Simulation summary

Within HSE06, CsRb2PtO4 (Immm) is found to have a calculated least direct gap of 2.22 eV. Within HSE06, K6Si2OS6 (P21/c, monoclinic) is found to have a calculated least direct gap of 4.45 eV and a calculated band gap with spin-orbit coupling of 4.45 eV. Within r2SCAN, Tl2Mg(SeO4)2·6H2O (P21/c, monoclinic) is found to have a calculated least direct gap of 4.60 eV and a calculated band gap with spin-orbit coupling of 4.42 eV. Within HSE06, TlTc(SO4)2 (R-3, rhombohedral) is found to have a calculated least direct gap of 2.37 eV. SrCuSbSe3 (P21/m, monoclinic) was studied in r2SCAN+rVV10, where its calculated least direct gap equals 0.80 eV and its calculated band gap with spin-orbit coupling equals 0.68 eV. CH8N10 (P-1, triclinic) was studied in HSE06, where its calculated least direct gap equals 6.26 eV and its calculated band gap with spin-orbit coupling equals 6.25 eV. Rb3B6O10Cl (R3m) was studied in HSE06, where its calculated least direct gap equals 6.86 eV and its calculated band gap with spin-orbit coupling equals 6.83 eV. Within HSE06, Sn3TeSeS (P21/m, monoclinic) is found to have a calculated least direct gap of 1.05 eV, a calculated band gap with spin-orbit coupling of 0.53 eV and a calculated least direct gap with spin-orbit coupling of 0.99 eV. Within HSE06, BaMn(CO3)2 (R-3, rhombohedral) is found to have a calculated least direct gap of 5.15 eV. Within HSE06, Bi2ZnO5 (Pbca, orthorhombic) is found to have a calculated least direct gap of 1.40 eV, a calculated band gap with spin-orbit coupling of 1.40 eV and a calculated least direct gap with spin-orbit coupling of 1.40 eV. CaHBr (P4/nmm) was studied in HSE06, where its calculated least direct gap equals 5.19 eV and its calculated band gap with spin-orbit coupling equals 5.15 eV. Within HSE06, C14H19NO4 (P-1, triclinic) is found to have a calculated least direct gap of 4.66 eV and a calculated band gap with spin-orbit coupling of 4.62 eV. Within HSE06, BaNp(PO4)2 (C2/c, monoclinic) is found to have a calculated least direct gap of 3.85 eV. Within HSE06, NaTbSi2O6 (P-1, triclinic) (remark: 4f levels left out) is found to have a calculated least direct gap of 6.05 eV. Within GW (G0W0@r2SCAN), CaRu2O6 (P-31m, trigonal) is found to have a calculated least direct gap of 1.68 eV, a quasiparticle weight at valence top of 0.68 and a quasiparticle weight at conduction bottom of 0.67. Within HSE06, K2CaVF6 (Fm-3m, cubic) is found to have a calculated least direct gap of 3.11 eV.